Calculated properties

Q: What does r²SCAN shifted to the HSE06 gap give for Ga2Al2Sb2O9 (Pbam)?
A: The refractive index at long wavelengths is 1.95, the electronic permittivity is 3.80, the refractive index at 589 nm is 1.99, the birefringence at long wavelengths is 0.021, the birefringence at 589 nm is 0.026 and the Abbe number is 30.

Q: What does r²SCAN shifted to the HSE06 gap give for Na3Cd2AuO6 (C2/m)?
A: The refractive index at long wavelengths is 2.17, the electronic permittivity is 4.70, the refractive index at 589 nm is 2.29, the birefringence at long wavelengths is 0.139, the birefringence at 589 nm is 0.174 and the Abbe number is 12.

Task: estimate the r²SCAN+rVV10 shifted to the HSE06 gap result for HgAl2Cl8 (C2/c).
Answer: refractive index at long wavelengths 1.76, electronic permittivity 3.11, refractive index at 589 nm 1.80, birefringence at long wavelengths 0.023, birefringence at 589 nm 0.028 and Abbe number 29

Q: What does r²SCAN+rVV10 shifted to the HSE06 gap give for C10H9NO5S (P-1)?
A: The refractive index at long wavelengths is 1.72, the electronic permittivity is 2.95, the refractive index at 589 nm is 1.75, the birefringence at long wavelengths is 0.242, the birefringence at 589 nm is 0.276 and the Abbe number is 27.